Calculated properties

With r²SCAN+U, we obtain for CrWO4 [Pc] a TC of 86 K, a molecular-field ordering temperature of 172 K, a Weiss temperature of 97 K, a width of the magnon spectrum of 134 meV, a Dsw of 30 meV Å² and an exchange stiffness A of 0.75 pJ/m.